Q: What does RPBE give for rhombohedral LiTh4Sb2Te3 (space group R-3m) (compare: mixture)?
A: The GGA-RPBE atomic volume is 32.13 A^3/atom and the ΔEf (RPBE) is -1.002 eV/atom.